free pair of neutral nickel and thallium atoms, head-on impact, CM-frame energies, lowest electronic state obtained by scalar-relativistic ωB97M-V (remark: not checked against measurements) => closest-approach distance at 300 eV 0.896 Å, closest-approach distance at 1000 eV 0.664 Å, closest-approach distance at 3000 eV 0.4883 Å
free pair of neutral cobalt and tungsten atoms, head-on impact, CM-frame energies, lowest electronic state obtained by scalar-relativistic ωB97M-V (remark: not checked against measurements; lacks spin-orbit coupling, which matters here) => closest-approach distance at 1 eV 1.764 Å, closest-approach distance at 3 eV 1.627 Å, closest-approach distance at 10 eV 1.449 Å, closest-approach distance at 30 eV 1.266 Å, closest-approach distance at 100 eV 1.048 Å
an isolated pair of neutral Si and Tl atoms, lowest electronic state found, head-on collision, by centre-of-mass energy by scalar-relativistic LDA (remark: not checked against measurements) => closest-approach distance at 300 eV 0.828 Å, closest-approach distance at 1000 eV 0.586 Å, closest-approach distance at 3000 eV 0.4084 Å
free pair of neutral nitrogen and gallium atoms, head-on impact, CM-frame energies, lowest electronic state obtained by scalar-relativistic CCSD(T) (remark: not checked against measurements) => closest-approach distance at 1 eV 1.426 Å, closest-approach distance at 3 eV 1.333 Å, closest-approach distance at 10 eV 1.183 Å, closest-approach distance at 30 eV 0.998 Å, closest-approach distance at 100 eV 0.759 Å, closest-approach distance at 300 eV 0.558 Å
free pair of neutral potassium and tantalum atoms, head-on impact, CM-frame energies, lowest electronic state obtained by scalar-relativistic r²SCAN (remark: not checked against measurements; lacks spin-orbit coupling, which matters here) => closest-approach distance at 1 eV 2.212 Å, closest-approach distance at 3 eV 1.959 Å, closest-approach distance at 10 eV 1.656 Å, closest-approach distance at 30 eV 1.382 Å, closest-approach distance at 100 eV 1.085 Å
free pair of neutral rhodium and lead atoms, head-on impact, CM-frame energies, lowest electronic state obtained by scalar-relativistic ωB97M-V (remark: not checked against measurements; lacks spin-orbit coupling, which matters here) => closest-approach distance at 1 eV 1.979 Å, closest-approach distance at 3 eV 1.897 Å, closest-approach distance at 10 eV 1.736 Å, closest-approach distance at 30 eV 1.531 Å, closest-approach distance at 100 eV 1.263 Å, closest-approach distance at 300 eV 1.006 Å
free pair of neutral boron and nitrogen atoms, head-on impact, CM-frame energies, lowest electronic state obtained by scalar-relativistic ωB97M-V (remark: not checked against measurements) => closest-approach distance at 1 eV 0.979 Å, closest-approach distance at 3 eV 0.942 Å, closest-approach distance at 10 eV 0.855 Å, closest-approach distance at 30 eV 0.724 Å, closest-approach distance at 100 eV 0.520 Å, closest-approach distance at 300 eV 0.331 Å
free pair of neutral carbon and scandium atoms, head-on impact, CM-frame energies, lowest electronic state obtained by scalar-relativistic r²SCAN (remark: not checked against measurements) => closest-approach distance at 1 eV 1.291 Å, closest-approach distance at 3 eV 1.226 Å, closest-approach distance at 10 eV 1.089 Å, closest-approach distance at 30 eV 0.919 Å, closest-approach distance at 100 eV 0.717 Å, closest-approach distance at 300 eV 0.522 Å
free pair of neutral cadmium and cesium atoms, head-on impact, CM-frame energies, lowest electronic state obtained by scalar-relativistic Hartree-Fock (remark: not checked against measurements) => closest-approach distance at 1000 eV 0.738 Å, closest-approach distance at 3000 eV 0.531 Å
free pair of neutral lithium and fluorine atoms, head-on impact, CM-frame energies, lowest electronic state obtained by scalar-relativistic Hartree-Fock (remark: not checked against measurements) => closest-approach distance at 1 eV 1.080 Å, closest-approach distance at 3 eV 1.026 Å, closest-approach distance at 10 eV 0.907 Å, closest-approach distance at 30 eV 0.735 Å, closest-approach distance at 100 eV 0.462 Å, closest-approach distance at 300 eV 0.2941 Å
free pair of neutral fluorine and tungsten atoms, head-on impact, CM-frame energies, lowest electronic state obtained by scalar-relativistic PBE0 (remark: not checked against measurements) => closest-approach distance at 300 eV 0.694 Å, closest-approach distance at 1000 eV 0.4947 Å, closest-approach distance at 3000 eV 0.3381 Å
free pair of neutral copper and rhodium atoms, head-on impact, CM-frame energies, lowest electronic state obtained by scalar-relativistic PBE0 (remark: not checked against measurements) => closest-approach distance at 1 eV 1.804 Å, closest-approach distance at 3 eV 1.703 Å, closest-approach distance at 10 eV 1.513 Å, closest-approach distance at 30 eV 1.297 Å, closest-approach distance at 100 eV 1.048 Å, closest-approach distance at 300 eV 0.822 Å
free pair of neutral carbon and germanium atoms, head-on impact, CM-frame energies, lowest electronic state obtained by scalar-relativistic ωB97M-V (remark: not checked against measurements) => closest-approach distance at 1 eV 1.372 Å, closest-approach distance at 3 eV 1.306 Å, closest-approach distance at 10 eV 1.173 Å, closest-approach distance at 30 eV 0.989 Å, closest-approach distance at 100 eV 0.747 Å, closest-approach distance at 300 eV 0.546 Å
free pair of neutral nitrogen and barium atoms, head-on impact, CM-frame energies, lowest electronic state obtained by scalar-relativistic CCSD(T) (remark: not checked against measurements; less sure, as one determinant describes the pair poorly) => closest-approach distance at 3000 eV 0.2964 Å
free pair of neutral oxygen and argon atoms, head-on impact, CM-frame energies, lowest electronic state obtained by scalar-relativistic ωB97M-V (remark: not checked against measurements) => closest-approach distance at 1 eV 1.990 Å, closest-approach distance at 3 eV 1.409 Å, closest-approach distance at 10 eV 1.153 Å, closest-approach distance at 30 eV 0.956 Å, closest-approach distance at 100 eV 0.748 Å, closest-approach distance at 300 eV 0.555 Å
free pair of neutral phosphorus and chlorine atoms, head-on impact, CM-frame energies, lowest electronic state obtained by scalar-relativistic PBE0 (remark: not checked against measurements) => closest-approach distance at 1000 eV 0.4282 Å, closest-approach distance at 3000 eV 0.2632 Å
an isolated pair of neutral Ar and Hf atoms, lowest electronic state found, head-on collision, by centre-of-mass energy by scalar-relativistic PBE0 (remark: not checked against measurements; lacks spin-orbit coupling, which matters here) => closest-approach distance at 1 eV 2.350 Å, closest-approach distance at 3 eV 2.021 Å, closest-approach distance at 10 eV 1.693 Å, closest-approach distance at 30 eV 1.397 Å, closest-approach distance at 100 eV 1.085 Å
free pair of neutral lithium and sodium atoms, head-on impact, CM-frame energies, lowest electronic state obtained by scalar-relativistic PBE0 (remark: not checked against measurements) => closest-approach distance at 1000 eV 0.1811 Å, closest-approach distance at 3000 eV 0.0927 Å
free pair of neutral lead and bismuth atoms, head-on impact, CM-frame energies, lowest electronic state obtained by scalar-relativistic ωB97M-V (remark: not checked against measurements) => closest-approach distance at 300 eV 1.094 Å, closest-approach distance at 1000 eV 0.830 Å, closest-approach distance at 3000 eV 0.617 Å
free pair of neutral tungsten and bismuth atoms, head-on impact, CM-frame energies, lowest electronic state obtained by scalar-relativistic CCSD(T) (remark: not checked against measurements; lacks spin-orbit coupling, which matters here; less sure, as one determinant describes the pair poorly) => closest-approach distance at 30 eV 1.595 Å
free pair of neutral cadmium and lanthanum atoms, head-on impact, CM-frame energies, lowest electronic state obtained by scalar-relativistic CCSD(T) (remark: not checked against measurements; less sure, as one determinant describes the pair poorly) => closest-approach distance at 3 eV 2.250 Å
free pair of neutral chlorine and germanium atoms, head-on impact, CM-frame energies, lowest electronic state obtained by scalar-relativistic LDA (remark: not checked against measurements) => closest-approach distance at 1 eV 1.592 Å, closest-approach distance at 3 eV 1.538 Å, closest-approach distance at 10 eV 1.412 Å, closest-approach distance at 30 eV 1.226 Å, closest-approach distance at 100 eV 0.961 Å, closest-approach distance at 300 eV 0.719 Å
an isolated pair of neutral Ne and Se atoms, lowest electronic state found, head-on collision, by centre-of-mass energy by scalar-relativistic LDA (remark: not checked against measurements) => closest-approach distance at 1000 eV 0.439 Å, closest-approach distance at 3000 eV 0.2884 Å
free pair of neutral fluorine and sodium atoms, head-on impact, CM-frame energies, lowest electronic state obtained by scalar-relativistic PBE0 (remark: not checked against measurements) => closest-approach distance at 1000 eV 0.3059 Å, closest-approach distance at 3000 eV 0.1751 Å
free pair of neutral nickel and mercury atoms, head-on impact, CM-frame energies, lowest electronic state obtained by scalar-relativistic MP2 (remark: not checked against measurements) => closest-approach distance at 30 eV 1.400 Å, closest-approach distance at 100 eV 1.131 Å, closest-approach distance at 300 eV 0.889 Å
free pair of neutral zinc and xenon atoms, head-on impact, CM-frame energies, lowest electronic state obtained by scalar-relativistic MP2 (remark: not checked against measurements) => closest-approach distance at 1000 eV 0.650 Å, closest-approach distance at 3000 eV 0.4619 Å
free pair of neutral rubidium and niobium atoms, head-on impact, CM-frame energies, lowest electronic state obtained by scalar-relativistic MP2 (remark: not checked against measurements; less sure, as one determinant describes the pair poorly) => closest-approach distance at 1 eV 2.290 Å, closest-approach distance at 3 eV 2.034 Å
an isolated pair of neutral Sr and Te atoms, lowest electronic state found, head-on collision, by centre-of-mass energy by scalar-relativistic LDA (remark: not checked against measurements) => closest-approach distance at 1 eV 2.109 Å, closest-approach distance at 3 eV 2.024 Å, closest-approach distance at 10 eV 1.830 Å, closest-approach distance at 30 eV 1.559 Å, closest-approach distance at 100 eV 1.237 Å, closest-approach distance at 300 eV 0.952 Å
free pair of neutral argon and thallium atoms, head-on impact, CM-frame energies, lowest electronic state obtained by scalar-relativistic MP2 (remark: not checked against measurements) => closest-approach distance at 300 eV 0.873 Å, closest-approach distance at 1000 eV 0.630 Å
free pair of neutral carbon and strontium atoms, head-on impact, CM-frame energies, lowest electronic state obtained by scalar-relativistic ωB97M-V (remark: not checked against measurements) => closest-approach distance at 1 eV 1.688 Å, closest-approach distance at 3 eV 1.520 Å, closest-approach distance at 10 eV 1.286 Å, closest-approach distance at 30 eV 1.063 Å, closest-approach distance at 100 eV 0.825 Å, closest-approach distance at 300 eV 0.602 Å
free pair of neutral vanadium and platinum atoms, head-on impact, CM-frame energies, lowest electronic state obtained by scalar-relativistic r²SCAN (remark: not checked against measurements) => closest-approach distance at 300 eV 0.855 Å, closest-approach distance at 1000 eV 0.640 Å, closest-approach distance at 3000 eV 0.4589 Å
free pair of neutral phosphorus and thallium atoms, head-on impact, CM-frame energies, lowest electronic state obtained by scalar-relativistic r²SCAN (remark: not checked against measurements; lacks spin-orbit coupling, which matters here) => closest-approach distance at 1 eV 1.921 Å, closest-approach distance at 3 eV 1.795 Å, closest-approach distance at 10 eV 1.588 Å, closest-approach distance at 30 eV 1.352 Å, closest-approach distance at 100 eV 1.074 Å